First-principles data

Calculations on Al2AsSb [P-4m2] (-2% biaxial strain in the (001) plane) with r2SCAN meta-GGA yield a ΔE vs. the undeformed cell of 6.951 meV/atom and an average in-plane normal stress (+ tensile, − compressive) of -2.179 GPa. With GFN1-xTB (tight binding), we obtain for zinc-blende GeC [F-43m] (+2% biaxial strain in the (001) plane, other dimensions held) a ΔE vs. the undeformed cell of 11.06 meV/atom and an average in-plane normal stress (+ tensile, − compressive) of 6.826 GPa. Calculations on SnTiBa2O6 [P4mm, no. 99] (ε_biax = +1% in the (001) plane) with rigid-ion Morse (force field) (remark: doubtful) yield a ΔE vs. the undeformed cell of 2.117 meV/atom and an average in-plane normal stress (+ tensile, − compressive) of 2.486 GPa. With PET-OMat-S (machine-learned potential), we obtain for NbTa2Si6 [C222, no. 21] (ε_biax = -1.6% in the (100) plane) a ΔE vs. the undeformed cell of 10.56 meV/atom and an average in-plane normal stress (+ tensile, − compressive) of -7.433 GPa. Calculations on FeI3O9 [P6_3, no. 173] (+2.4% uniaxial deformation along [0001]) with SevenNet-0 (machine-learned potential) (remark: not the ground state) yield a ΔE vs. the undeformed cell of 0.599 meV/atom and an applied uniaxial stress (σ > 0 for tension) of 0.466 GPa. Calculations on MoNbS4 [P-6m2, no. 187] (ε_biax = +1% in the (0001) plane) with WC (remark: doubtful: it includes the strain energy of another functional's geometry) yield a ΔE vs. the undeformed cell of 2.671 meV/atom. With AIREBO (force field), we obtain for diamond (carbon) (ε_biax = -0.75% in the (111) plane) a ΔE vs. the undeformed cell of 2.855 meV/atom and an average in-plane normal stress (+ tensile, − compressive) of -11.07 GPa. With PET-OMAD-S (machine-learned potential), we obtain for Sn2CSi [R3m, no. 160] ((0001) biaxial strain, ε∥ = +1%, ε⊥ = 0) a ΔE vs. the undeformed cell of 2.177 meV/atom and an average in-plane normal stress (+ tensile, − compressive) of 1.627 GPa. Calculations on KAuO2 (potassium aurate(III)) [Cmcm, no. 63] (-2% uniaxial deformation along [001]) with MACE-MPA-0 (machine-learned potential) yield a ΔE vs. the undeformed cell of 3.451 meV/atom and an applied uniaxial stress (σ > 0 for tension) of -2.587 GPa. With Stillinger-Weber (force field), we obtain for Cd3SSe2 [R3, no. 146] (ε_biax = +1% in the (0001) plane) a ΔE vs. the undeformed cell of 2.030 meV/atom and an average in-plane normal stress (+ tensile, − compressive) of 1.190 GPa. Calculations on FeInNP [Pmm2, no. 25] (ε_biax = -1.5% in the (001) plane) with PET-OMAD-S (machine-learned potential) yield a ΔE vs. the undeformed cell of 4.577 meV/atom and an average in-plane normal stress (+ tensile, − compressive) of -2.832 GPa. With PET-OMAD-S (machine-learned potential), we obtain for Mg3SnSe2Te2 [Pmmm] (+1.5% uniaxial strain along [001]) a ΔE vs. the undeformed cell of 1.272 meV/atom and an applied uniaxial stress (σ > 0 for tension) of 1.098 GPa. Calculations on YLuO3 [P3m1] (+1.6% uniaxial strain along [0001]) with GGA-PBEsol yield a ΔE vs. the undeformed cell of 1.303 meV/atom and an applied uniaxial stress (σ > 0 for tension) of 2.243 GPa. Calculations on Al2NaKTe4 [I422, no. 97] (+1.5% uniaxial deformation along [001]) with vdW-DF-cx yield a ΔE vs. the undeformed cell of 1.555 meV/atom and an applied uniaxial stress (σ > 0 for tension) of 1.066 GPa. With GGA-PBEsol, we obtain for Nb2LiKSe4 [P-3m1, no. 164] (+2% uniaxial deformation along [11-20]) a ΔE vs. the undeformed cell of 2.780 meV/atom and an applied uniaxial stress (σ > 0 for tension) of 2.209 GPa. With r2SCAN meta-GGA, we obtain for AlAg [Pmmn, no. 59] ((010) biaxial strain, ε∥ = +2.4%, ε⊥ = 0) (remark: doubtful: it includes the strain energy of another functional's geometry) a ΔE vs. the undeformed cell of 26.60 meV/atom.